When gaseous Co(allyl)(CO) (name: (allyl)(carbonyl)cobalt) is calculated with CCSD(T)//ωB97X-D3(BJ) (remark: not checked against measurements), the IE_v is 7.08 eV and the adiabatic IE is 6.85 eV.
We ran PBEsol on rescaled r²SCAN geometries on Mo (Im$\bar{3}$m) (remark: not checked against measurements) and found that its bulk ballistic G/A along [011] (T = 300 K) is 1.23 ×10¹⁵ S/m².
When the reaction O-H* + Ru(EtCp)2 → O-Ru(EtCp)* + EtCpH (Ru(EtCp)2 = bis(ethylcyclopentadienyl)ruthenium) at a full inhibitor layer of butanoic acid (bound by nPrCOOH + OH* → C4H7O2* + H2O; 3.4 per nm²), less one molecule per cell, on amorphous SiO$_2$ with 4.1×10¹⁴ OH/cm² (1.45 nm² slab cell, gas phase at 10 Pa) is calculated with transition-state theory on ωB97M-V//r²SCAN+rVV10 (remark: not checked against measurements; one patch of a glass that a learned potential made; the separated products may be too high; the slab has a lower form; with estimated vibrations), the Arrhenius desorption energy E$_{des}$ of the gaseous product, T = 250 °C is 1.07 eV and the log10 of the desorption rate constant of the gaseous product in s⁻¹ at 250 °C is 7.5.
We ran r2SCAN meta-GGA on Cu substituting for W at the (211) twin boundary in C11b WSi$_2$ (substituted for W where the boundary is most open, one solute atom per 0.85 nm² of grain boundary) (remark: not checked against measurements) and found that its energy of the segregated solute minus that of the solute on a substitutional site in bulk WSi$_2$ is -0.61 eV.
We ran HSE06 hybrid DFT on polar orthorhombic (space group No. 29) ZrO$_2$ with La on 6.25% of cation sites, compensating V_O on 1.56% and uncompensated V_O on 1.56% of O sites (zero external stress, random alloy modelled by one Zr$_{30}$La$_2$O$_{62}$ SQS) (remark: not checked against measurements) and found that its a-axis lattice parameter is 5.294 Å, its b lattice parameter is 5.078 Å and its unit-cell parameter c is 5.124 Å.
When a 5-layer stack of WSe2 in AbA CaC AbA BcB CbC stacking (anion positions in capital letters, lowest atomic plane first) is calculated with r²SCAN+rVV10, the in-plane lattice constant held at the single-layer value is 3.303 Å.
We ran transition-state theory on optB88-vdW//r²SCAN+rVV10 on the reaction Ru(EtCp)(dmpd) → C14H19Ru* + H* (by C-H scission; Ru(EtCp)(dmpd) = (2,4-dimethylpentadienyl)(ethylcyclopentadienyl)ruthenium) at a full inhibitor layer of 3-hexyne (bound by hexyne → C6H9* + ½ H2; 3.2 per nm²) on bare Ru(0001) (1.57 nm² cell, gas at 10 Pa) (remark: not checked against measurements; with estimated vibrations) and found that its Arrhenius parameter E$_a$ for the rate constant from the adsorbed state at 250 °C is 2.24 eV, its log10 k$_{fwd}$ (k$_{fwd}$ in s⁻¹, adsorbed reactant) at 250 °C is -7.6 and its decadic logarithm of the reaction probability per incident molecule at 250 °C is -19.1.
When the reaction O-H* + InMe3 → O-InMe2* + CH4 (first ligand exchange) on hydroxylated monoclinic HfO2(001), with 7.6 bridging OH per nm² (1.06 nm² cell) is calculated with HSE06-D3(BJ)//r²SCAN+rVV10, the lowest unoccupied eigenvalue of the final-state slab (E$_{vac}$ = 0, any gas-phase product removed) is -1.85 eV.
We ran r2SCAN meta-GGA on H interstitial near the amorphous HfO$_2$/amorphous InGa$_3$Zn$_2$O$_8$ interface (host a-HfO$_2$, depth from interface 2: 6.0 Å, bonded neighbors: 1 O at q = +1, 2 Hf at q = -1) (remark: one site in one model; not converged with the cell's size; the same calculation in HSE06 missed its lab check) and found that its effective correlation energy U_eff at charge state 0 is -3.56 eV.
We ran r²SCAN+rVV10//rev-vdW-DF2 on the reaction 3 Ni(CH2CHCH2)2(g) + SiH4(g) → Ni3Si(s) + 5 CH3CHCH2(g) + CH2CCH2(g) (remark: this method missed its lab check, putting depositions too far uphill) and found that its electronic reaction energy ΔE$_r$ is -5.13 eV, its free energy of reaction, ΔG$_r$, at 200 °C and a partial pressure of 1 bar for each gas is -6.71 eV, its free energy of reaction, ΔG$_r$, at 300 °C and a partial pressure of 1 bar for each gas is -7.09 eV and its free energy of reaction, ΔG$_r$, at 400 °C and a partial pressure of 1 bar for each gas is -7.47 eV.
When substitutional lanthanum on the indium site (La$_{\mathrm{In}}$) in ZnInGaO$_4$ (R3m) (modeled as ordered, uncharged defect) is calculated with r²SCAN + T-matrix (remark: not checked against measurements; the real, disordered material conducts heat much less well), the frequency of resonant phonon scattering is 1.6 THz.
We ran rev-vdW-DF2 on the band of the rock of CH2 bonded to C and Si (mixed with the rock of CH3 bonded to C; the higher in wavenumber of 2 such; one mode per cell) at the reacting site after the step N-H* + Si(nPr)Cl3 → N-Si(nPr)Cl2* + HCl on β-Si$_3$N$_4$(0001) surface terminated with 6.0 NH$_2$ and 6.0 NH per nm² (1.5 nm² supercell) (remark: not checked against measurements; the product may have lower forms) and found that its infrared band strength per cell for out-of-plane polarisation is 0.2 km/mol.
We ran ωB97M-V//ωB97X-D3(BJ) on gaseous PdCl (name: palladium monochloride) (remark: not checked against measurements) and found that its IE_v is 9.83 eV, its adiabatic IE is 9.80 eV, its vertical electron affinity (VEA) is 1.87 eV, its EA_ad is 1.92 eV and its anion vertical detachment energy is 1.95 eV.
We ran r²SCAN-D4//ωB97X-D3(BJ) on the O-loss channel forming SiF⁻ in DEA to gaseous SiOF (remark: not checked against measurements) and found that its thermodynamic energy threshold E$_{thr}$ at 0 K is 4.87 eV.
We ran r²SCAN + harmonic transition-state theory on diffusion of interstitial hydrogen in TiSi (Pnma) (fastest diffusion direction [010], 1 bar H$_2$, dilute limit assumed, tunneling and compound formation neglected) (remark: not checked against measurements) and found that its log10 permeability in atoms/(m·s) at 100 °C is 7.0, its log10 permeability in atoms/(m·s) at 400 °C is 12.4 and its log10 permeability in atoms/(m·s) at 800 °C is 15.0.
We ran rev-vdW-DF2 on RuO4 adsorbed on Al-terminated RuAl(100) precovered with 22.3 Ru per nm² (1.07 nm² cell) (remark: the program warned about an electronic state; it may split as it lands; the layer is metastable) and found that its shortest Ru_ads–Ru_surf distance is 2.77 Å, its shortest O-Ru distance (adsorbate O, surface Ru) is 1.81 Å and its d_Ru–O of the adsorbed species is 1.96 Å.
When the reaction SiH2* → SiH* + H* on CoSi2(111) is calculated with non-spin-polarized r²SCAN+rVV10//rev-vdW-DF2 in VASP (remark: the same calculation in rev-vdW-DF2 missed its lab check; these minima needn't be the lowest), the forward E$_b$ with the local minimum just ahead of the TS on the path as initial state is 0.913 eV and the activation energy for the back reaction from the local minimum just after the saddle point is 0.188 eV.
We ran r²SCAN-D4//ωB97X-D3(BJ) on the gas-phase ion-pair formation e⁻ + Rh(hfac)(C2H4)2 → Rh(hfac)(C2H4)⁻ + C2H4⁺ + e⁻ (hfac: hexafluoroacetylacetonato) (remark: not checked against measurements) and found that its thermodynamic energy threshold E$_{thr}$ at 0 K is 10.14 eV.
We ran HISS on substitutional magnesium on the silicon site (Mg$_{\mathrm{Si}}$) in 4H-SiC (quasi-cubic Si site, spin moment 1 μB in charge state -1 and 0 μB in charge state -2) (remark: such values missed their lab check) and found that its classical (Franck-Condon) emission energy for radiative electron capture at charge -1 is 1.75 eV, its vertical photoionization energy for electron emission from charge state -2 is 2.71 eV, its vertical PL energy, valence band hole captured by the defect at q = -2 is 0.97 eV and its vertical photoionization energy for hole emission from charge state -1 is 1.94 eV.
We ran B2GP-PLYP-D3(BJ)//ωB97X-D3(BJ) on gaseous OsCl (name: osmium monochloride) (remark: not checked against measurements; includes a large, rough spin-orbit shift) and found that its IE_v is 8.61 eV, its adiabatic IE is 8.60 eV, its vertical electron affinity (VEA) is 1.53 eV and its EA_ad is 1.75 eV.
We ran r2SCAN meta-GGA on off-center C on the Pd site in Pd$_2$Al$_3$ (P$\bar{3}$m1) and found that its Ω$_{rel}$ (supercell size: 180 sites) is -5.3 Å3, its minimum interatomic distance between the defect atom and Al is 1.93 Å, its off-center displacement of the C defect atom is 0.88 Å and its Bader net charge of the carbon atom forming the defect is -3.01 e.
We ran r²SCAN+rVV10 on the reaction Hf-O + HF → Hf-F + H-O of one molecule with one Hf-O bond in Hf$_2$Si$_2$O$_5$N$_2$ in the amorphous state (at one 2.04 Å bond picked for a low transition state, with the attacked Hf bonded to 2 N and 3 O, and the leaving O to 3 Hf at angles of 100° and 143° to the bond, at the transition state) (remark: a learned potential made the glass; the attacked bond doesn't fully break) and found that its leaving-group distance d(Hf–O_lg) at the attacked Hf is 2.11 Å, its Hf–F distance (attacked atom to the molecule's F) is 2.37 Å, its internuclear distance r from the transferred H to the F of the attacking molecule is 0.99 Å and its distance of the transferred hydrogen atom from the leaving oxygen atom is 1.63 Å.
When atomic F adsorbed on Ir(111), with a quarter layer of O in fcc hollows (2×2) (coverage of 0.98 × 10¹⁴ cm⁻²) is calculated with r²SCAN+rVV10 (remark: not checked against measurements), the adsorbate binding energy E$_b$ (more negative = stronger binding) is -3.64 eV and the adsorption energy per half F$_2$ molecule consumed, free F$_2$ as reference is -2.78 eV.
We ran PBEsol on r²SCAN+rVV10 geometries on perovskite SrTiO3 with 1 Hf for Ti in 4 formula units ((110) film at 0% biaxial strain, space group P1, pseudocubic axes a ≤ b) (remark: this method missed its lab check; for one orientation of the dopants) and found that its high-frequency dielectric constant along a is 5.57, its high-frequency dielectric constant along b is 5.57 and its ε^∞_cc is 5.54.
We ran rev-vdW-DF2 on the reaction chain-C6* → CCCCC* + C* on Si-terminated NiSi2(111) (chain-C6: a chain of bare carbon atoms) (remark: not checked against measurements; the surface itself rearranges) and found that its reaction energy with each species adsorbed separately is 1.90 eV.
We ran r²SCAN+rVV10 on rescaled r²SCAN geometries on hydrogen at an interstitial site (H$_{\mathrm{i}}$) in ZrC (Fm$\bar{3}$m) (lowest-energy site, H coordinated by 1 C, relative to gas-phase H$_2$) (remark: not checked against measurements) and found that its heat of solution without zero-point correction is 0.55 eV and its energy of dissolution (r2SCAN ZPVE included) is 0.72 eV.
When Cl-doped SnO$_2$ (P42/mnm, 1.56% of O sites substituted, 8.6×10²⁰ cm⁻³) (periodic doping, neutral dopants in a C$_{2v}$ configuration, cell held at the pristine r2SCAN size and shape, no spin-orbit interaction) is calculated with r2SCAN meta-GGA (remark: not checked against measurements; another form is close in energy, and other methods may prefer it), the band velocity renormalization v/v$_{undoped}$ at the Fermi surface (corrected for Brillouin-zone folding) is 0.99, the spectral weight of the unfolded band at the Fermi surface is 98 %, the fraction of the band's weight on chlorine at the Fermi surface is 1.0 % and the site-projected band weight at the Fermi surface (replaced atom, before doping) is 0.7 %.
When a substitutional H atom in the top layer of W(110) (H sits at the side of the vacancy, whose formation is included) is calculated with rev-vdW-DF2 (remark: this method missed its lab check on pure metals; metastable, as the impurity lies lower away from the site), the substitution energy (H taken from gaseous ½ H2, W returned to solid W) is 1.03 eV and the ΔE$_{seg}$ (this site minus the equivalent site at 4.4 Å depth) is -1.98 eV.
We ran r²SCAN+rVV10//rev-vdW-DF2 on the reaction Ni(CH2CHCH2)(Cp)* → Ni(Cp)* + CH2CHCH2* on Ni(111) (remark: this method puts whole depositions too far uphill) and found that its reaction energy with each species adsorbed separately is -1.71 eV.
We ran optB88-vdW//r²SCAN+rVV10 on the reaction MoOCl4 → MoOCl3* + Cl* on clean (100)-oriented TiN surface (1.16 nm² surface unit cell) (remark: r2SCAN+rVV10 missed its lab check on barriers; other bonds change too) and found that its saddle-point energy relative to the isolated reactants is -4.76 eV.
When a Si3≡Si• dangling bond near the Al$_2$O$_3$/Si(001) interface (0.9 Å into the Si from interface 1, the upper (001) face of Si against Al2O3, total charge 0, reaction: Si• + H2O → Si-OH + H) is calculated with r²SCAN+rVV10 (remark: one path at one site in one model; the bonds that change differ from those named; the released atom ends up bonded, not free; not checked against measurements), the E$_{TS}$ relative to neutral DB + H$_2$O(g) is -0.08 eV and the E$_{FS}$ − E(DB⁰) − E(H$_2$O, gas) is -2.04 eV.
We ran HSE06 hybrid DFT on a single Ti atom adsorbed on the Se side of free-standing 2H Janus WSSe monolayer (remark: the same atoms are lower as another defect; such values missed their lab check) and found that its (1+/0) donor level above the valence band is 1.32 eV, its (1+/0) donor level below the conduction band is 0.92 eV, its (+1/0) charge transition level relative to the vacuum level is -4.49 eV, its (0/1-) acceptor level above the valence band is 2.55 eV, its (0/1-) acceptor level below the conduction band is -0.31 eV and its (0/-1) charge transition level relative to the vacuum level is -3.27 eV.